| Crystal | System | Functional | Remark | Oxygen K-edge absorption threshold shift ΔE relative to the same atom in the absence of the defect [eV] | E<sub>centroid</sub>(with defect) − E<sub>centroid</sub>(without defect) for the same atom's O K-edge absorption [eV] |
|---|---|---|---|---|---|
| low-density amorphous InGaZnO<sub>4</sub> (5.53 g/cm³) | O atom (of a hydroxyl; neighbours Ga at 1.88 Å (which has 4 O), Zn at 2.09 Å (4 O), Zn at 2.12 Å (5 O); H at 0.976 Å; 0.98 Å from the defect) at interstitial H (charge +1; as a hydroxyl; nearest metals Ga at 2.3 Å, Zn at 2.6 Å, Zn at 2.7 Å, Ga at 2.9 Å and In at 3.1 Å) | r²SCAN with half a core hole | such values missed their lab check; a learned potential made the glass | 2.42 | 1.25 |